With r2SCAN+rVV10, we obtain for atomic N adsorbed on hydroxylated α-Al2O3(0001), with 5.1 terminal OH and 5.1 bridging OH per nm² (adsorbate density 0.73 nm^-2) (remark: at best metastable, as a reacted form is lower in r2SCAN+rVV10) a shortest hydrogen bond (O-H···N, from the surface's H to the acceptor) of 2.29 Å.